r2SCAN meta-GGA gives Sc2InPuO8 in Cmmm a volume of 12.7 Å³ per atom.
r2SCAN+U predicts that K3FeAs2O6 in P-3m1 has a zz component of the Fe electric-field-gradient tensor in its principal axis system of 0.67 ×10²¹ V/m², an electric field gradient asymmetry η at the iron nucleus of 0.06, a zz component of the As electric-field-gradient tensor in its principal axis system of -22.5 ×10²¹ V/m², an electric field gradient asymmetry η at the arsenic nucleus of 0.01, an As quadrupolar coupling constant CQ (absolute value) of 169 MHz and an As NQR frequency ν_NQR (highest line) of 84.6 MHz.
HSE06 hybrid DFT gives HfTa(PO4)3 in R3c a computed Eg of 5.54 eV.
r2SCAN meta-GGA predicts that Y2SCl4 in C2/c has an average Bader volume per Y atom of 14.2 Å^3, an average Bader volume per S atom of 26.6 Å^3 and an average Bader volume per Cl atom of 27.1 Å^3.
r2SCAN+rVV10 predicts that C20H20AsF6O4S12 in P-1 has an optical dielectric constant (real part, 633 nm) of 3.4 and an optical dielectric constant (imaginary part, 633 nm) of 0.11.
HSE06 hybrid DFT gives AgCuZrS3 in Pnma a computed min. direct gap of 1.36 eV and a computed band gap including spin-orbit coupling of 1.36 eV.
r2SCAN meta-GGA predicts that Li4GaTaO6 in C2 has a volume of 9.1 Å³ per atom.
r2SCAN meta-GGA gives HfNb15 in Pm-3m an imaginary part of the interband dielectric function at 3 eV of 18 and an imaginary part of the interband dielectric function at 5 eV of 19.
r2SCAN meta-GGA predicts that hexagonal Ta2N in P-31m has a plasma frequency ωp of 4.00 eV, a r.m.s. Fermi speed of 5.28 ×10⁵ m/s, a bulk resistivity × electron mean free path of 16.7 ×10⁻¹⁶ Ω m², a lowest Drude plasma frequency of 3.25 eV, a highest plasma frequency ωp in any direction of 5.17 eV and a ρλ along the most favorable axis of 10.3 ×10⁻¹⁶ Ω m².
r2SCAN meta-GGA predicts that Ac2MgGa7 in P-4m2 has a computed Eg of 0.00 eV.
r2SCAN meta-GGA predicts that ordered YGe0.25Si0.75 in Pmm2 has an elastic constant C11 of 182 GPa, an elastic constant C12 of 67.7 GPa, an elastic constant C13 of 23.7 GPa, an elastic constant C22 of 170 GPa, an elastic constant C23 of 42.0 GPa and an elastic constant C33 of 204 GPa.
r2SCAN+rVV10 shifted to the HSE06 gap predicts that TlS2O6F2 in P-3 has a computed absorption onset energy minus bandgap of 0.03 eV, an absorption threshold for vertical transitions at α = 10 μm⁻¹ of 2.77 eV, a linear absorption coefficient (direct transitions, 589 nm) of 0.00 per μm and a theoretical maximum power conversion efficiency of a 0.5 μm thick solar cell from direct absorption of 6.8 %.
r2SCAN meta-GGA gives Mg6ScS8 in Fm-3m a dNN(Sc–S) of 2.56 Å and a dNN(Mg–S) of 2.60 Å.
r2SCAN+U+rVV10 gives RbTlMoBr6 in P-31c a Tl spin moment magnitude (with SOC) of 0.23 μB, a Mo spin moment magnitude (with SOC) of 2.22 μB and a total spin magnetic moment with spin-orbit coupling of 2.00 μB per formula unit.
r2SCAN meta-GGA gives Mn3Zr3S8 in R-3m an average Bader volume per Mn atom of 13.2 Å^3, an average Bader volume per Zr atom of 13.1 Å^3 and an average Bader volume per S atom of 27.0 Å^3.
r2SCAN meta-GGA gives Sr4ZnSi3 in Pmm2 an average imaginary part of the interband relative permittivity (800–2500 nm) of 14.